Within PBE, Co3Rh4Ga (Im-3m) is found to have a largest atomic moment of 2.11 μB, a magnetisation of 1.02 T, a size of the spin polarisation at Fermi level of 83 % and a lead of parallel spins over the best other order of 20 meV per magnetic atom.